Computed values

## monoclinic Mg$_{2}$BrI$_{3}$ (Pm, #6), two-dimensional structure, number of layers: 1
r²SCAN+D3(BJ) results
VBM depth below vacuum: 6.66 eV